InLiO (P4/mmm), biaxial ε∥ = -2.25%, (001) plane; r²SCAN; electronic density of states near the Fermi level (within about 0.2 eV) 0.114 states/eV per atom; strain energy Es 8.314 meV per atom; average in-plane normal stress (+ tensile, − compressive) -4.484 GPa
InC (Fm3̄m); GGA-PBEsol; mean atomic volume 13.4 Å³ per atom
Sn3CuO4 (P4mm), -2.4% biaxial strain in the (100) plane; PBE+D3(BJ); net magnetization 0.10 μB per atom
Ca₃Fe₂O₆ (I4/mmm), in the unit cell of Sr₃Fe₂O₆; GGA-PBE; net magnetization 0.74 μB per atom
GeSiO₄ (F4̄3m); DFT-LDA; polycrystalline shear modulus in the Voigt-Reuss-Hill approximation 42.96 GPa; isotropic Young's modulus in the Voigt–Reuss–Hill (VRH) scheme 116.4 GPa; second-order elastic constant C11 163.5 GPa; second-order elastic constant C12 119.2 GPa; second-order elastic constant C44 66.75 GPa
NaTlSb2Se4 (C2/m); GLLB-SC (remark: doubtful); calculated minimum direct band gap 1.101 eV
Ti2Sn3S5Se5 (P3m1); PBE+D3(BJ); mean atomic volume 22.4 Å³ per atom
BaPbPBr (Pmm2); r²SCAN; min. optical phonon freq. at Γ (imag. as negative) -35.85 1/cm